Calculated properties

Compound	Space group	Case	Method	Remark	Result
clean (0001) surface of cobalt	-	surface Co atom (bonded to 9 Co, and to Al of the adsorbate; 0.2 Å below the adsorbate-free surface's top heavy atom) beside intact adsorbed AlCl3, at a coverage of 1.19/nm²	RPBE ΔSCF on r²SCAN+rVV10 geometries	its lab check passed, but had no case like this; at best metastable, as a reacted form is lower; about the mean of a spin-split line	Co 2p3/2 core-level shift with respect to the substrate line -0.09 eV
amorphous InGaZnO_x (In/Ga/Zn molar ratio 2/3/1)	-	O atom (bonded to 2 In and 1 Ga; 3.97 Å from the defect) at an O vacancy (charge 0; the missing O was bonded to 2 In and 2 Ga; nearest metals In at 1.9 Å, Ga at 1.9 Å, Ga at 2.4 Å, In at 2.4 Å and In at 3.6 Å)	DFT-r2SCAN	not checked against measurements; a learned potential made the glass; with the core hole its sign may differ	initial-state O 1s binding energy relative to the average for oxygen in the defect-free film 0.14 eV; initial-state ΔBE(O 1s) vs. the same atom without the defect 0.11 eV
adsorbed atomic F on Al-terminated NiAl(100)	-	-	detailed balance with unit sticking on RPBE//rev-vdW-DF2	the same calculation in rev-vdW-DF2 missed its lab check on binding energies	log10 of the desorption rate constant in s⁻¹ at 200 °C -44.9; log10 of the desorption rate constant in s⁻¹ at 300 °C -34.6; log10 of the desorption rate constant in s⁻¹ at 400 °C -27.3
bare rutile TiO2(110)	-	ordered monolayer of the carboxylic acid C5H10O2 (R-COOH → RCOO* + H*, R = butyl, H* on a surface anion)	optB88-vdW on rev-vdW-DF2 geometries	this kind of calculation missed its lab check; sensitive to the slab's thickness; at one density or more, not every molecule is bonded to the surface; at one density or more, protons moved, so the layer isn't quite the equation's product	energetically most favorable coverage on a per-molecule basis (out of 2.61, 3.49 and 5.23) 2.61 molecules/nm²
TaSi2 (tantalum disilicide)	P6_222	interstitial S diffusion, in its stable configuration S displaces Si and occupies its site, along [001], where diffusion is fastest, S2 pressure of 1 bar, dilute limit assumed, compound formation neglected	r²SCAN+rVV10 + harmonic transition-state theory on rescaled r²SCAN geometries and vibrations	not checked against measurements; one saddle of the network is mostly a move of host atoms, with an assumed prefactor; reaching this path from the most stable site may cost more	common logarithm of the permeability coefficient in atoms per metre per second at 100 °C -53.6; common logarithm of the permeability coefficient in atoms per metre per second at 400 °C -22.2; common logarithm of the permeability coefficient in atoms per metre per second at 800 °C -7.6
Mn-doped Ru(0001)/bilayer graphene coincidence interface	-	a single solute atom per 0.82 nm², 13:16 in-plane cell ratio, misoriented by 13.9°, graphene strained -1%/-1%	rev-vdW-DF2	not checked against measurements; an idealized interface, with no sites tried inside the graphene	segregation energy at the most stable site, relative to a substitutional site in bulk Ru (negative = favorable segregation) -0.33 eV
α-cristobalite SiO2(101) with a single-silanol density of 4.9 nm⁻²	-	band of the Si-O stretch of O bonded to Mg and Si (the lower in wavenumber of 2 such; one mode per cell) at the reacting site before the step Mg-O-H* + Hf(NMe2)4 → Mg-O-Hf(NMe2)3* + HNMe2 (earlier: MgCp2 binds at O-H and loses Cp as CpH, then H2O replaces the grafted group's Cp with OH, releasing CpH), A_cell = 1.6 nm²	r²SCAN+rVV10	such values missed their lab check in r2SCAN+rVV10; other bonds also changed, which the equation doesn't show	harmonic vibrational frequency 1054 cm^-1; harmonic frequency ω of the deuterated analog (D for H) 1053 cm^-1
a-In-Zn-O (cation ratio In:Zn = 1:1)	-	O atom (bonded to 1 In and 2 Zn; 2.63 Å from the defect) at interstitial H (charge -1; as a hydroxyl; nearest metals Zn at 2.6 Å, Zn at 2.6 Å, In at 2.7 Å, In at 2.7 Å and Zn at 3.0 Å)	HSE06 on r²SCAN geometries	such values missed their lab check; a learned potential made the glass; it may ionize in a larger cell; metals trap two of the electrons, and in HSE06 such forms are almost never as stable as charge +1; includes a lasting rearrangement of the glass	¹⁷O C_Q 4.83 MHz
Si0.5Ge0.5(100)-(2×1) surface, each dimer atom capped by one F	-	etch step F2(g) → F (on a further Ge) + F (on its neighbour Ge and a further Ge), with the surface's Ge-Ge parted (the first reaction of F2 near the Si-Ge back bond of (*Ge)2SiF2; once the site has reacted with 1 F2), near the site: one Ge atom starts bonded to Si at 2.37, Ge at 2.43, Ge at 2.44, Ge at 2.44 Å, 1.22 nm² cell	RPBE//r²SCAN+rVV10	r2SCAN+rVV10 missed its lab check on barriers; another bond may react more easily; one random arrangement of the alloy	intrinsic barrier from the adsorbed state 0.10 eV; transition-state energy vs. reactants at infinite separation 0.28 eV; Ea,rev 4.07 eV; max_(i<j) (Ej − Ei) along the reaction path 0.28 eV
(100)-oriented orthorhombic Hf0.5Zr0.5O2 on amorphous SiO2	-	Hf atom (bonded to 6 O at 1.94 to 2.56 Å; 2.5 Å from the defect's centre; 1.3 Å into the orthorhombic Hf0.5Zr0.5O2 from the interface) at an O vacancy (charge 0; 3.0 Å into the orthorhombic Hf0.5Zr0.5O2 from the interface) in a stack	HSE06 ΔSCF	atoms' shifts narrowly missed their lab check; one small model of the interface; the alloy is an ordered stand-in; the frozen core made Hf's shifts 21% too large in test molecules	Hf 4f binding energy shift with respect to the same atom without the defect -0.66 eV
β-Si3N4(0001) with 6.0 NH2 and 6.0 NH per nm²	-	band of the antisymmetric N-H stretch of weakly hydrogen-bonded NH2 bonded to Si (one mode per cell) at the reacting site after the step N-H* + N-HfCl3* → (N)2HfCl2* + HCl (earlier: HfCl4 binds at N-H and loses Cl as HCl), 1.5 nm² cell	DFT-PBEsol	another conformer than in r2SCAN+rVV10; the product may have lower forms	mean internuclear distance r of the bonds taking part in the stretch 1.017 Å
Cl diffusion along the coincidence interface of Mo(001) with TiN(001)	-	8:9 coincidence cell, rotation angle 45°, TiN strained by -0.7% and -0.7%	DFT-PBEsol	the same calculation in r2SCAN missed its lab check; an idealized interface	Cl_Mo–V_Mo pair migration barrier along [010] 2.07 eV; Cl_Mo–V_Mo pair migration barrier along [-100] 2.07 eV; Cl interstitial(cy) migration barrier along [010] 1.85 eV; Cl interstitial(cy) migration barrier along [-100] 1.85 eV